First-principles data

| compound | space group | system | theory | result |
|---|---|---|---|---|
| GeCrTe3 | - | freestanding sheet, biaxial strain ε∥ = +4% | PBE | largest local spin magnetic moment μ_spin 2.910 μ_B; energy relative to the unstrained structure 25.90 meV atom⁻¹; average in-plane stress σ2D (+ tensile, − compressive) 2.421 N/m |
| Y2Sc3Al2InN8 | Pmm2 | +3.6% shear strain between [100] and [010] | HSE06+D3(BJ)-ATM | calculated lowest direct bandgap 1.674 eV |
| Co3ZnF8 | P2/m, #10 | under uniaxial strain of +3% in the [010] direction | WC | largest local spin magnetic moment μ_spin 2.622 μ_B |
| As2Sb2SeTe5 | R3m, #160 | - | PBE+D3(BJ) | calculated lowest direct bandgap 0.205 eV |
| NbMo3S8 | P-6m2, #187 | +3% biaxial strain parallel to (0001), zero out-of-plane strain | PBE+D3(BJ) | mean nearest-neighbour distance 2.438 Å; minimum first-shell distance around Nb 2.462 Å; longest center-to-vertex distance in the Nb coordination polyhedron 2.462 Å |
| AlB3N4 | P-43m, #215 | - | MACE-MPA-0 (machine-learned potential) | E_form -1.02 eV per atom |
| beta-brass (CuZn) | - | - | PBEsol+SOC | density of electronic states g(E) within roughly 0.2 eV on either side of the Fermi level 0.242 states/eV per atom; average Fermi velocity 13.46 10⁵ m/s |
| InGa3S4 | P3m1, #156 | under uniaxial strain of -1.5% in the [1-100] direction | LDA | calculated bandgap energy 1.18 eV |